First-principles data

Crystal; Symmetry; System; measured; Method; Result
Mo4S5SeTe2; Cm; -0.75% biaxial strain in the (100) plane; -; rev-vdW-DF2; calculated band gap 0.61 eV
Mo1 Re1 S4; R3m; -; -; PBE+D3(BJ); E_form -0.68 eV atom⁻¹
Al10 Mo1 Nb1; R-3; uniaxial strain ∥ [0001]: -2%; -; PBEsol; "DOS near EF (about ±0.4 eV) 0.209 states/eV per atom; strain energy 4.994 meV per atom; uniaxial stress (+ tensile, − compressive) -5.128 GPa"
Cd1 S1; Cmcm; fixed MnS cell; unstrained Cd1 S1 (greenockite, P63mc): bulk modulus 60.7 GPa (single crystal, 298 K, adiabatic, constant electric field); PBEsol; bulk modulus 96 GPa